Calculated properties

Calculations on zinc-blende beryllium sulfide (+2% uniaxial strain parallel to [110]) with r²SCAN+D3(BJ) yield an energy relative to the unstrained cell of 2.930 meV/atom and a uniaxial stress, positive in tension of 3.377 GPa.

Calculations on Sr2Ca4TeSe5 (C2, #5) (+2.25% [100]/[010] shear strain) with vdW-DF-C09 yield an energy relative to the unstrained cell of 1.415 meV/atom and a shear stress of 0.713 GPa.

With DFT (r2SCAN), we obtain for alpha-cristobalite germanium dioxide (P41212, #92) ((100) in-plane biaxial strain of -1.5%) an energy relative to the unstrained cell of 1.135 meV/atom and a mean in-plane stress, positive in tension of -0.843 GPa.

With r²SCAN+D3(BJ)-ATM, we obtain for YSc2AlN4 (R-3m) (-1.6% biaxial strain in the (10-10) plane) an energy relative to the unstrained cell of 8.272 meV/atom and a mean in-plane stress, positive in tension of -7.517 GPa.

Calculations on rhombohedral Bi2Te3 (R-3m) (+3% uniaxial strain along [11-20]) with GFN1-xTB (tight binding) yield an energy relative to the unstrained cell of 2.374 meV/atom and a uniaxial stress, positive in tension of 0.862 GPa.

With vdW-DF2, we obtain for PbSnSSe (R3m, #160) (+1.6% uniaxial strain parallel to [1-100]) an energy relative to the unstrained cell of -0.975 meV/atom and a uniaxial stress, positive in tension of -0.461 GPa.

Calculations on TiIrRhIn (I-4m2, #119) ((001) in-plane biaxial strain of +1%) with PET-OMAD-S (machine-learned potential) yield an energy relative to the unstrained cell of 2.009 meV/atom and a mean in-plane stress, positive in tension of 2.072 GPa.

Calculations on alpha-zinc diphosphide (-0.75% uniaxial strain parallel to [001]) with DFT (r2SCAN) yield an energy relative to the unstrained cell of 0.374 meV/atom and a uniaxial stress, positive in tension of -0.814 GPa.

Calculations on Zn4OTe3 (P-43m) (+3% biaxial strain in the (001) plane) with optB88-vdW yield an energy relative to the unstrained cell of 7.519 meV/atom and a mean in-plane stress, positive in tension of 1.515 GPa.

Calculations on β-cristobalite SiO2 (I-42d) (+4.5% biaxial strain in the (100) plane) with PET-MAD-S 1.6+D3(BJ) (machine-learned potential) yield an energy relative to the unstrained cell of 21.52 meV/atom and a mean in-plane stress, positive in tension of 4.878 GPa.

Calculations on In2Al2PAs3 (P3m1) (-1.2% biaxial strain in the (10-10) plane) with DFT (PBEsol) yield an energy relative to the unstrained cell of 2.895 meV/atom and a mean in-plane stress, positive in tension of -1.578 GPa.

With PBEsol+SOC, we obtain for A7 antimony (+1% equibiaxial strain in (11-20), other strain components zero) an energy relative to the unstrained cell of 1.835 meV/atom and a mean in-plane stress, positive in tension of 0.963 GPa.

Calculations on InGa5Bi6 (P3m1, #156) ((0001) in-plane biaxial strain of -1%) with DFT (r2SCAN) yield an energy relative to the unstrained cell of 1.863 meV/atom and a mean in-plane stress, positive in tension of -0.888 GPa.

With DFT (PBEsol), we obtain for Au2Ge2BiSb (Pm) (+1% uniaxial strain along [001]) (remark: doubtful: the k-mesh, or the interpolation on it, may be too coarse) an energy relative to the unstrained cell of 0.417 meV/atom and a uniaxial stress, positive in tension of 0.237 GPa.

With SevenNet-l3i5 (machine-learned potential), we obtain for Co4Rh (I4/m) (-1% biaxial strain in the (001) plane) an energy relative to the unstrained cell of 1.030 meV/atom and a mean in-plane stress, positive in tension of -1.512 GPa.

Calculations on LaLuNb2O8 (Cm) (+1% biaxial strain in the (001) plane) with PET-MAD-S 1.6 (machine-learned potential) yield an energy relative to the unstrained cell of 2.028 meV/atom and a mean in-plane stress, positive in tension of 2.365 GPa.

With DFT (r2SCAN), we obtain for HfSeH2 (R3m, #160) (-2.25% equibiaxial strain in (0001), other strain components zero) an energy relative to the unstrained cell of 12.51 meV/atom and a mean in-plane stress, positive in tension of -7.832 GPa.

Calculations on Hg5SSeTe3 (R3m) (-2% uniaxial strain along [0001]) with SOGGA yield an energy relative to the unstrained cell of 2.216 meV/atom and a uniaxial stress, positive in tension of -1.109 GPa.

Calculations on CsBe4P3 (P4/mmm) (+2% uniaxial strain along [100], other dimensions held) with LAK yield an energy relative to the unstrained cell of 3.377 meV/atom and a uniaxial stress, positive in tension of 3.099 GPa.

Calculations on In4N2PSb (P3m1, #156) ((0001) in-plane biaxial strain of -1%) with DFT (r2SCAN) (remark: doubtful) yield an energy relative to the unstrained cell of 1.632 meV/atom.

With N12, we obtain for ordered Ga0.5Al0.5P (R3m, #160) ((0001) in-plane biaxial strain of +1.5%) an energy relative to the unstrained cell of 5.335 meV/atom and a mean in-plane stress, positive in tension of 2.952 GPa.

With DFT (r2SCAN), we obtain for ordered MgS0.6Se0.2Te0.2 (Imm2, #44) (+6.75% [100]/[010] shear strain) an energy relative to the unstrained cell of 4.424 meV/atom and a shear stress of 0.834 GPa.

Calculations on Be2Hg2ZnS5 (I-4m2, #119) (-3.6% uniaxial strain parallel to [110]) with DFT (r2SCAN) yield an energy relative to the unstrained cell of 4.502 meV/atom and a uniaxial stress, positive in tension of -1.966 GPa.

With DFT (PBEsol), we obtain for YPb2SbO6 (C2/m, #12) (+1.5% [001]/[010] shear strain) an energy relative to the unstrained cell of 0.643 meV/atom and a shear stress of 0.968 GPa.

With DFT (r2SCAN), we obtain for 4H-silver (+2% equibiaxial strain in (0001), other strain components zero) (remark: doubtful) an energy relative to the unstrained cell of 9.260 meV/atom.

Calculations on AuPS2 (Pm, #6) ((100) in-plane biaxial strain of +2%) with PET-MAD-S 1.6+D3(BJ) (machine-learned potential) yield an energy relative to the unstrained cell of 5.036 meV/atom and a mean in-plane stress, positive in tension of 1.820 GPa.

Calculations on InSbS4 (P2/m, #10) (-0.5% uniaxial strain parallel to [010]) with rVV10 yield an energy relative to the unstrained cell of 0.175 meV/atom and a uniaxial stress, positive in tension of -0.477 GPa.

With PET-OMAD-S (machine-learned potential), we obtain for Ga4SiO8 (C2/m, #12) ((001) in-plane biaxial strain of +4.5%) an energy relative to the unstrained cell of 41.01 meV/atom and a mean in-plane stress, positive in tension of 13.42 GPa.

With AM05, we obtain for Mg2Cd4TeSSe4 (C2/m, #12) ((001) in-plane biaxial strain of -2.25%) an energy relative to the unstrained cell of 8.286 meV/atom and a mean in-plane stress, positive in tension of -2.692 GPa.

Calculations on Pb2CdSnTe4 (R3m, #160) (+2% uniaxial strain parallel to [0001]) with SevenNet-l3i5 (machine-learned potential) yield an energy relative to the unstrained cell of 1.492 meV/atom and a uniaxial stress, positive in tension of 0.735 GPa.

Calculations on orthorhombic GeS (Pnma) (+1.6% uniaxial strain along [001], other dimensions held) with DFT (LDA) (remark: doubtful: it relaxed to a cell whose proportions differ from the given one's by over 8%) yield an energy relative to the unstrained cell of 0.766 meV/atom and a uniaxial stress, positive in tension of 0.823 GPa.

Calculations on CuAu-I ordered In0.5Ga0.5As (+2% uniaxial strain parallel to [001]) with MS2 yield an energy relative to the unstrained cell of 2.427 meV/atom and a uniaxial stress, positive in tension of 1.519 GPa.